Computed values

crystal & symmetry & theory & result \\
\hline
USe2Cl2 & C2/m & r2SCAN+rVV10 & E$_f$ -1.60 eV atom⁻¹ \\
orthorhombic palladium iridium oxide (Pd$_2$IrO$_6$) & Pnnm, No. 58 & HSE06 & calculated energy gap for one spin direction 0.89 eV \\
Nb2W3 & I4/mmm & r2SCAN & avg. Bader charge (Nb) 0.71 e; avg. Bader charge (W) -0.48 e \\
tetragonal Ir-Zn-In compound IrZnIn$_4$ & I4/mcm, No. 140 & r2SCAN & mean imaginary part of the interband dielectric function from 800 to 2500 nm 41 \\
orthorhombic HfNTe & Pmmn, No. 59 & r2SCAN+rVV10 & optical reflectivity R at 450 nm 16 %; optical reflectivity R at 550 nm 39 %; optical reflectivity R at 633 nm 39 %; optical reflectivity R at 650 nm 39 % \\
orthorhombic Pd-Zn compound PdZn$_2$ & Cmcm, No. 63 & r2SCAN & perceptual lightness L* 85; a* 2; CIELAB yellow-blue coordinate b* 19; chroma (C*$_{ab}$) 19 \\
K2Li2TiSe4 & I-42m & r2SCAN+rVV10 & E$_f$ -1.39 eV atom⁻¹ \\
monoclinic Ba$_3$Si$_2$As$_4$ & C2/c, No. 15 & r2SCAN & bandgap (r2SCAN, SOC not included) 1.02 eV \\
Mg2Zn3 & Fdd2 & r2SCAN & electronic density of states at the Fermi level N(E$_F$) 0.32 per eV per atom \\
LaTaN3 & C2/m & r2SCAN & avg. Bader charge (La) 1.88 e; avg. Bader charge (Ta) 2.30 e; avg. Bader charge (N) -1.39 e \\
triclinic Ag-Zn-Al compound Ag$_4$Zn$_3$Al$_2$ & P-1, No. 2 & r2SCAN & avg. Bader charge (Ag) -0.50 e; avg. Bader charge (Zn) 0.06 e; avg. Bader charge (Al) 0.92 e \\
rhombohedral Rb-Na-Li-Bi compound RbNaLiBi & R3m, No. 160 & r2SCAN+rVV10 & E$_f$ -0.50 eV atom⁻¹ \\
tetragonal barium magnesium hafnium oxide (BaMg$_2$Hf$_2$O$_7$) & I4/mmm, No. 139 & r2SCAN & elastic constant C$_{11}$ 350 GPa; elastic constant C$_{12}$ 105 GPa; elastic constant C$_{13}$ 83.1 GPa; elastic constant C$_{33}$ 249 GPa; elastic constant C$_{44}$ 93.0 GPa; elastic constant C$_{66}$ 105 GPa \\
rhombohedral bismuth nickel platinum oxide (Bi$_2$NiPtO$_6$) & R3, No. 146 & HSE06 & largest absolute integrated magnetization in any Ni atomic sphere 1.69 μB \\
YTc2 & P63/mmc & r2SCAN & volume-normalised absorption cross-section of a small spherical particle in water over 400–700 nm 12 μm²/μm³; volume-normalised absorption cross-section of a small spherical particle in water over 700–1350 nm 3.1 μm²/μm³ \\
trigonal Co-Rh-Ir compound Co$_2$RhIr$_2$ & P-3m1, No. 164 & r2SCAN & avg. Bader charge (Co) 0.21 e; avg. Bader charge (Rh) 0.08 e; avg. Bader charge (Ir) -0.25 e \\